Calculated properties

compound & case & theory & Ga-F distance (breaking bond) [Å] & Ga-F Mayer bond order (breaking bond) & H-Cl distance (breaking bond) [Å] & H-Cl Mayer bond order (breaking bond) & Ga-Cl distance (forming bond) [Å] & Ga-Cl Mayer bond order (forming bond) \\
\hline
GaClF$_2$ + HCl → GaCl$_2$F + HF protolysis transition state in the gas phase & reaction path with 2S+1 = 1 & ωB97X-D3(BJ) & 1.86 & 0.69 & 1.44 & 0.66 & 2.38 & 0.56 \\